{"compound": "orthorhombic CdBeSe2 (320)", "space_group": "#33", "method": "r2SCAN", "γ_surf [J m⁻²]": 0.37}
{"compound": "cubic Ni2NbSb", "space_group": "#225", "method": "r2SCAN", "net magnetic moment μ [μB per atom]": 0.00}
{"compound": "GaAlSb2", "space_group": "R3m", "system": "(11-26) surface", "method": "r2SCAN+rVV10", "γ_surf [J m⁻²]": 0.81}
{"compound": "Ba2Sn3O8", "space_group": "C2/m", "method": "r2SCAN", "electron density-of-states effective mass [m_0]": 0.39, "density of states effective mass of holes m_dh [m_0]": 4.39, "smallest splitting between the lowest and next conduction bands near the conduction band minimum [eV]": 3.11, "smallest principal value of the conduction-band effective mass tensor [m_0]": 0.32, "heaviest principal electron mass [m_0]": 0.49, "absolute CBM offset between spin channels [eV]": 0.00}